| Compound | Space group | Functional | Average distance between Ni and its 5 nearest neighbours [Å] |
|---|---|---|---|
| La2NiRhGe6 | Amm2 | r²SCAN | 2.373 |